First-principles data

r²SCAN predicts that the Rh_Ta defect in bcc Ta (remark: the same calculation in PBEsol missed its lab check) has a relaxation volume of -5.4 Å³, a slope of the formation energy with tensile biaxial strain in the (110) plane of 66 meV/% and a slope of the formation energy with tensile strain under uniaxial stress along [100] of 17 meV/%. PBEsol predicts that Pbcn HfO2 (clamped to the polar phase's (001) plane at -1% biaxial strain, in its own lowest orientation) (remark: not checked against measurements) has a shortest edge of the pseudocubic cell of 4.968 Å, a middle edge of the pseudocubic cell of 5.176 Å and a longest edge of the pseudocubic cell of 5.674 Å. LAK with a full core hole on r2SCAN geometries gives an O atom (neighbours Ga at 1.82 Å (which has 4 O), Zn at 1.90 Å (4 O), Zn at 1.95 Å (5 O)) in amorphous In-Ga-Zn-O (In:Ga:Zn = 5:1:6) (defect-free, quenched sample 2, 1 eV broadening, energy scale calibrated to ZnO's measured peak) (remark: such values missed their lab check; a learned potential made the glass) an onset of the O K-edge absorption (where the cross-section reaches 0.25 Mb) of 532.06 eV, a centroid of the O K-edge absorption (over 528 to 548 eV) of 538.67 eV, a peak energy of the O K-edge absorption (1st of 3 peaks) of 534.6 eV, a peak energy of the O K-edge absorption (2nd of 3 peaks) of 537.1 eV and a peak energy of the O K-edge absorption (3rd of 3 peaks) of 538.4 eV. DD-RSH-CAM predicts that the Na_Mo defect in 2H-MoS2 (remark: a lower state may be missing) has a transition level above valence band (-1/-2) of 0.89 eV and a transition level below conduction band (-1/-2) of 0.57 eV. r2SCAN+rVV10 predicts that a Si monomer on Ag(111) has a distance to the nearest Ag atom (at the easiest hop's saddle) of 2.40 Å, a height above the clean surface's outermost atom (at the easiest hop's saddle) of 1.72 Å, a Bader charge (at the easiest hop's saddle) of 0.29 e and a magnitude of its Hirshfeld spin moment (at the easiest hop's saddle) of 0.00 μB. HSE06 predicts that polar orthorhombic (Pca2_1) ZrO2, Gd on 12.5% of cation sites, Ge on 6.25% of cation sites, compensating O vacancies on 3.12% of O sites (stress-free, one quasi-random Zr26Gd4Ge2O62 cell, single domain, axis 1 the long one and 3 along the polarization as counted from fluorite) (remark: not checked against measurements; the polar phase is strongly distorted) has an elastic constant C11 of 272 GPa, an elastic constant C22 of 361 GPa, an elastic constant C33 of 348 GPa, an elastic constant C23 of 113 GPa, an elastic constant C13 of 85 GPa and an elastic constant C12 of 105 GPa. HSE06-D3(BJ)//r2SCAN+rVV10 gives the etch step (*N)2(*NH)Si(OH) + HF(g) → (*N)2(*NH)SiF + H2O(g) (HF replacing OH, with a neighbouring group of the surface as the proton's relay) on β-Si3N4(0001) with OH and NH coverages of 6.0 and 6.0 nm⁻² (1.50 nm² cell) (remark: not checked against measurements; the surface is metastable, as it has a lower form) an adsorption energy before reaction (negative if bound) of -0.52 eV, a reaction energy (from the separated reactants to the separated products) of -0.26 eV, a reaction energy (from the separated reactants to the adsorbed products, before desorption) of -0.76 eV and a desorption energy of the gaseous product of 0.50 eV. transition-state theory on HSE06-D3(BJ)//r2SCAN+rVV10 with a CCSD(T) cluster correction predicts that the etch step (*O)2Si(OH)2 + HCOOH(g) → (*O)Si(OCHO)(OH)2 + *OH (HCOOH breaking the Si-O back bond) on hydroxylated (0001) surface of α-quartz SiO2 with 9.7 geminal Si-OH groups per nm² (1.44 nm² cell) (remark: r2SCAN+rVV10 missed its lab check on barriers) has a log10 of the rate of crossing the barrier in s⁻¹ (from the gas at 1 Torr, per free site, 25 °C) of -29.8, a log10 of the rate of crossing the barrier in s⁻¹ (from the gas at 1 Torr, per free site, 250 °C) of -17.0, a log10 of the rate of crossing the barrier in s⁻¹ (from the gas at 1 Torr, per free site, 600 °C) of -10.0, a log10 of the rate constant of crossing the barrier in s⁻¹ (from the adsorbed state, 25 °C) of -27.1, a log10 of the rate constant of crossing the barrier in s⁻¹ (from the adsorbed state, 250 °C) of -10.6 and a log10 of the rate constant of crossing the barrier in s⁻¹ (from the adsorbed state, 600 °C) of -1.8. HSE06 gives vacancy-compensated Pb-doped Pca2₁ ZrO2, Pb on 3.12% of cation sites and vacancies on 1.56% of O sites (stress-free, one quasi-random Zr31PbO63 cell) (remark: not checked against measurements) a Hill bulk modulus of 194 GPa and a Hill shear modulus of 102 GPa. r2SCAN+rVV10//rev-vdW-DF2 gives CH3N(CH)CHCN(CH2)CH3 on Co(0001) (remark: the same calculation in rev-vdW-DF2 missed its lab check; its magnetic state may differ from rev-vdW-DF2's) a formation energy (against CH4(g), NH3(g) and H2(g)) of 7.43 eV. ωB97M-V//ωB97X-D3(BJ) predicts that the gas-phase reaction Al(CH3)3 + SiH3NHSiH3 → Al(N(SiH3)2)(CH3)2 + CH4 (second reactant: a molecular model of an imide bridge; surface modeled: silicon nitride) has a Eckart tunneling factor at the highest transition state (100 °C) of 3.1, a Eckart tunneling factor at the highest transition state (200 °C) of 2, a Eckart tunneling factor at the highest transition state (300 °C) of 1.6 and a Eckart tunneling factor at the highest transition state (400 °C) of 1.4. r²SCAN predicts that AlN (P6_3mc) (wurtzite structure, under a constant hydrostatic tension of 2 GPa, in shear on (0001) along [1-100], other stresses relaxed, stress and strain counted from the hydrostatic state) has a strain enthalpy (at 1.4% shear strain) of 0.8 meV/atom, a strain enthalpy (at 3.5% shear strain) of 4.9 meV/atom, a strain enthalpy (at 7% shear strain) of 19.5 meV/atom, a strain enthalpy (at 10.5% shear strain) of 43.1 meV/atom, a strain enthalpy (at 14% shear strain) of 74.8 meV/atom and a strain enthalpy (at 17.5% shear strain) of 113.6 meV/atom. RPBE-D3//r2SCAN+rVV10 predicts that MeSH adsorbed on amorphous Al2O3 with 7.2 OH per nm² (coverage 0.90 per nm², intact) (remark: not checked against measurements; one small patch, and a learned potential made the glass; the surface is metastable, as it has a lower form) has an adsorption energy (negative if bound) of -0.77 eV. HSE06 + a hydrogenic model with r2SCAN's band mass predicts that the Na_i defect in GeSi3 (P-4m2) (an ordered alloy) (remark: a lower state may be missing; this method missed its lab check) has a transition level above valence band (+1/0) of 0.90 eV and a transition level below conduction band (+1/0) of 0.03 eV. r²SCAN predicts that the hcp Ru(0001) / 7.2 Cl atoms per nm² / CsCl-type RuAl(110) junction (listed from the bottom up, matched at 15:8 surface cells, strained by up to 2%, close-packed rows parallel) (remark: an idealized interface; a lower structure may exist) has a mean Bader charge of the interlayer's Cl atoms of -0.69 e, a shortest Cl-Al distance of 2.21 Å and a shortest Cl-Ru distance of 2.35 Å. r2SCAN+rVV10 gives HF adsorption on GaN(0001) covered by OH on 0.75 and H2O on 0.25 of the top Ga atoms (coverage 0.95 per nm², intact) (remark: the slab has an unscreened polarization field; the surface is metastable, as it has a lower form) a shortest bond from adsorbate H to surface O of 1.26 Å, a shortest hydrogen bond (F-H···O, from the adsorbate's H to the acceptor) of 1.26 Å and a largest change in F-H bond length on adsorption of 0.162 Å. ωB97X-D3(BJ) gives the transition state of the gas-phase abstraction Ir(EtCp)(cod) + H → Ir(cyclo[C(CH2CH2)CHCHCHCH])(cod) + H2 (doublet path; cod: 1,5-cyclooctadiene) a magnitude of the imaginary frequency of 1356 cm-1, a total Hirshfeld charge on the first reactant's atoms of 0.04 e and a net spin population on the first reactant's atoms of 0.62. RPBE gives an ordered alloy formed by replacing 1 out of every 8 Si atoms with C in Si (Fd-3m) (neutral Si7C cell of symmetry P-43m, in tension along [111], other stresses relaxed) a true tensile stress (at 1% tensile strain) of 2.00 GPa, a true tensile stress (at 2.5% tensile strain) of 4.89 GPa, a true tensile stress (at 5% tensile strain) of 9.30 GPa, a true tensile stress (at 7.5% tensile strain) of 13.0 GPa, a true tensile stress (at 10% tensile strain) of 15.6 GPa and a true tensile stress (at 11.2% tensile strain) of 16.1 GPa. HSE06 on r2SCAN+rVV10 geometries gives cadmium-doped wurtzite ZnO (8.33% of cation sites) (stress-free, one quasi-random Zn44Cd4O48 cell) (remark: this method missed its lab check) a theoretical band gap (counting any defect levels) of 2.35 eV. transition-state theory on rev-vdW-DF2//r2SCAN+rVV10 predicts that the reaction Ru(EtCp)(NC4H4) → Ru(EtCp)* + NC4H4* (Ru(EtCp)(NC4H4) = (ethylcyclopentadienyl)(pyrrolyl)ruthenium) on bare W(110) surface (1.13 nm² cell, gas at 10 Pa) (remark: this method missed its lab check on sticking probabilities; a higher saddle may lie on the way; crowded by its periodic images; the adsorbed molecule has a nearly broken bond) has a log10 of the rate constant of the reaction from the adsorbed state in s⁻¹ (250 °C) of 1.3. optB88-vdW//rev-vdW-DF2 predicts that AlCl on Pt(111) (1.29 nm² cell) (remark: not checked against measurements; may be far too high, as forms that rebuild the surface were set aside) has a mean adsorption energy per adsorbate (negative if bound) (9.3 per nm²) of -3.52 eV. B3LYP-D4/C-PCM with no outer waters predicts that the [Fe(C5H5N)(H2O)5]³⁺ complex in water (octahedral, sextet, ligand bound by 1 ring N; ligand, in any protonation state: pyridine) has a highest harmonic wavenumber of 3801 cm-1. DLPNO-CCSD(T)/CBS//B3LYP-D4 plus ωB97M-V/SMD solvation gives silicon–hydrogen bond cleavage by the HF2⁻ ion in water for silicon modeled as a SiH(SiH3)2-H cluster (4 further explicit waters, etchant at 1 mol/L, associative path) (remark: this method missed its lab check; the change with temperature is unreliable) a log10 of the Eyring rate per bond in s⁻¹ (80 °C, 1 mol/L of etchant) of -2.2. B2GP-PLYP-D3(BJ)//ωB97X-D3(BJ) predicts that gaseous IrF2(NH2) (name: amidodifluoroiridium) (remark: not checked against measurements; spin-contaminated) has a vertical ionization energy of 9.21 eV and an adiabatic ionization energy of 9.13 eV.